{"compound": "Ag2Pd3Pt", "space_group": "P21/m", "method": "EAM (force field)", "shear modulus (Hill average) [GPa]": 47.39, "Young's modulus (Hill average) [GPa]": 130.2, "Poisson's ratio (Hill average)": 0.373, "longitudinal speed of sound in a polycrystal [km/s]": 4.205, "transverse speed of sound in a polycrystal [km/s]": 1.889, "elastic Debye temperature [K]": 256.0}